First-principles data

## product complex of the gas-phase reaction HfI4 + Si(OCH3)(OSiH3)3 → Hf(OSi(OSiH3)3)I3 + CH3I, singlet; second reactant: a molecular model of a methoxy group; surface modeled: silica
PBE0-D3(BJ)//ωB97X-D3(BJ) results
remark: not checked against measurements
enthalpy at 298 K relative to the separated reactants: -107.9 kJ/mol

## H-terminated Si(100)-(2×1), one H per surface dimer atom, HfCl4 adsorbed, in-plane cell area 1.18 nm²
transition-state theory on rev-vdW-DF2//r²SCAN+rVV10 results
remark: not checked against measurements
log10 of the rate constant of molecular desorption in s⁻¹ (150 °C): 12.5

## the reaction acac* + NH3* → Hacac* + NH2* on Rh(111), Hacac: acetylacetone (enol), acac: acetylacetonate
harmonic transition-state theory on optB88-vdW//rev-vdW-DF2 results
remark: the same calculation in rev-vdW-DF2 missed its lab check on barriers
log10 of the forward rate constant in s⁻¹ (200 °C, per site at unit coverages): 3.0
log10 of the forward rate constant in s⁻¹ (300 °C, per site at unit coverages): 4.6
log10 of the forward rate constant in s⁻¹ (400 °C, per site at unit coverages): 5.7
log10 of the backward rate constant in s⁻¹ (300 °C, per site at unit coverages): 8.4

## solute Co atom at the coincidence boundary between the (0001) faces of Ru and Ti, interfacial solute density of one atom per 1.01 nm², 16:13 surface cells in coincidence at 13.9°, titanium layer strained by 2.2% and 2.2%
RPBE results
remark: the same calculation in r2SCAN missed its lab check; an idealized interface, with no sites tried inside the Ti; the conductor would break within itself first
Rice-Wang change in the work of separation per solute atom (negative if embrittling) (solute on the Ru fracture surface): 0.25 eV

## 3-atom antimony cluster on the (110) surface of tungsten, lowest-energy 3D or upright configuration
r²SCAN+rVV10 results
shortest Sb-Sb distance within the cluster: 2.76 Å
shortest distance to a surface W atom: 2.66 Å
net Bader charge on the cluster: -0.57 e
net Hirshfeld spin moment on the cluster: 0.0 μB
adhesion energy against the free cluster frozen in this shape (positive if bound): 6.56 eV

## aqueous-phase peroxyacetic acid oxidation of the Si-H bond in a Si(GeH3)2F-H cluster representing SiGe, stepwise oxidation mechanism, 3 additional explicit waters, etchant concentration 1 mol/L
ωB97M-V/SMD//B3LYP-D4 results
remark: this method missed its lab check
Gibbs energy of the reactant complex relative to the separated reactants (25 °C): 21.6 kJ/mol
Gibbs energy of the first transition state relative to the separated reactants (Si-O forms and 2 H transfers, 25 °C): 45.2 kJ/mol
Gibbs energy of the intermediate relative to the separated reactants (adduct, 25 °C): 41.0 kJ/mol
Gibbs energy of the second transition state relative to the separated reactants (H-O forms, Si-H breaks, O-O breaks and H transfer, 25 °C): 92.2 kJ/mol
Gibbs energy of the product complex relative to the separated reactants (25 °C): -421.8 kJ/mol

## wurtzite ZnO(0001) surface hydroxylated with 5.6 OH/nm² at bridging sites, reaction O-H* + RuO4 → O-RuO3(OH)*, A = 1.08 nm², P = 10 Pa
transition-state theory on HSE06-D3(BJ)//r²SCAN+rVV10 results
remark: r2SCAN+rVV10 missed its lab check on sticking probabilities; a higher saddle may lie on the way; includes a rearrangement of the surface; its electronic state is in doubt; other bonds change too; the path was followed in a higher electronic state; the polar slab has an unscreened field; the product can fall back, so it assumes a further step that takes 1 s
log10 of the net rate per site in s⁻¹, ignoring competing reactions (150 °C): -3.0
log10 of the net rate per site in s⁻¹, ignoring competing reactions (250 °C): -4.8
log10 of the net rate per site in s⁻¹, ignoring competing reactions (350 °C): -6.0
log10 of the net rate per site in s⁻¹, ignoring competing reactions (450 °C): -6.9

## the aqueous reaction H2O + SiH(SiH3)2(SiH2OH) → SiH2(OH)2 + SiH2(SiH3)2, undissociated molecules at 1 mol/L in pure water, no explicit solvent
ωB97M-V/C-PCM//B3LYP-D4 results
remark: checked against only a few measurements
Gibbs energy of reaction at 25 °C: -113.9 kJ/mol

## HfF4 surface with (100) orientation, reaction Hf* + 4 F* + 4 Hhfac(g) → Hf vacancy + Hf(hfac)4(g) + 4 HF(g) at a top Hf atom (originally bonded to 6 F), 1.52 nm² slab cell
r²SCAN+rVV10 results
remark: this method missed its lab check on which materials etch
overall reaction energy per atom removed: 2.92 eV

## hydroxylated α-cristobalite SiO2(101) with 4.9 single silanols per nm², reaction O-Sn(NMe2)3* + H2O + H2O → O-Sn(NMe2)2(OH)* + HNMe2 + H2O (co-reactant's ligand exchange; following O-H* + Sn(NMe2)4 → O-Sn(NMe2)3* + HNMe2; the grafted Sn is bonded to one O of the surface), in-plane supercell area 1.63 nm²
ωB97M-V//r²SCAN+rVV10 with a CCSD(T) cluster correction results
remark: r2SCAN+rVV10 missed its lab check on barriers
activation barrier (from the adsorbed state): 0.36 eV
transition-state energy (relative to the separated reactants): -0.78 eV
reverse barrier (from the adsorbed products): 0.74 eV
overall barrier (largest rise from any state to a later one, desorption included): 1.39 eV

## hydroxylated m-ZrO2(-111) with 4.5 bridging OH/nm², reaction O-H* + Hf(NMe2)4 → O-Hf(NMe2)3* + HNMe2 (Hf(NMe2)4 = tetrakis(dimethylamido)hafnium) at a full inhibitor layer of (dimethylamino)trimethylsilane (bound by SiMe3(NMe2) + H* → SiC3H9* + C2H7N; 3.0 per nm²), less one molecule per cell,, A = 1.33 nm², P = 10 Pa
transition-state theory on optB88-vdW//r²SCAN+rVV10 results
remark: not checked against measurements; with estimated vibrations
Arrhenius activation energy of the reaction from the adsorbed state (250 °C): 0.45 eV
log10 of the rate constant of the reaction from the adsorbed state in s⁻¹ (250 °C): 8.8
log10 of the reverse rate constant in s⁻¹ (250 °C): 8.6
log10 of the reaction probability per collision (250 °C): -5.7

## anatase titania in I41/amd, Al_Ti defect, charge 0, spin 1/2, about Cs symmetry, nucleus: Ti with 6 O at 1.88 to 2.28 Å, 2.28 Å from the atom with the most spin
r²SCAN on HSE06 geometries results
remark: a lower, rearranged state exists
quadrupole coupling eQVzz/h of ⁴⁷Ti: 28.1 MHz
net spin on the atom (in its Voronoi cell): -0.011 electrons